Computed values

(CH₃)₃CNH₂* → CH₃C(CH₂)(CH₃)NH₂* + H* on Ru(0001) precovered with 1.3 hfac nm⁻², 1.59 nm² cell, hfac: hexafluoroacetylacetonate by rev-vdW-DF2 (remark: this method missed its lab check on clean surfaces' barriers; the clean surface's cell may differ in width) -> energy of the transition state less that on the clean surface, both relative to the gas -0.70 eV
surface step Rh(acac)3* → Rh(acac)2* + acac* on a slab of Rh(111) carrying 0.6 preadsorbed acetylacetonate per nm², 1.57 nm² cell, acac: acetylacetonate by r2SCAN+rVV10//rev-vdW-DF2 (remark: the same calculation in rev-vdW-DF2 missed its lab check on clean surfaces' barriers; an earlier saddle may be higher; the slab's lower magnetic state isn't used; the clean surface's value is doubtful) -> energy of the transition state less that on the clean surface, both relative to the gas 0.69 eV
reaction Ir(cod)(Cp)* → Ir(cyclo[CCH2CH2CHCHCH2CH2CH])(Cp)* + H* on Ir(211) precovered with 1.6 (Cp) per nm², 1.82 nm² cell, cod: 1,5-cyclooctadiene by r2SCAN+rVV10//rev-vdW-DF2 (remark: the same calculation in rev-vdW-DF2 missed its lab check on clean surfaces' barriers; the barrier may be far too high, as the path may not begin at the reactant's lowest pose; the clean surface was searched harder than the layer) -> energy of the transition state less that on the clean surface, both relative to the gas 0.70 eV
MoCl₄* + Si* → MoCl₃* + SiCl* on Mo(321) predosed to 5.4 Si per nm², in-plane cell area 1.11 nm² by RPBE//rev-vdW-DF2 -> energy of the transition state less that on the clean surface, both relative to the gas 1.92 eV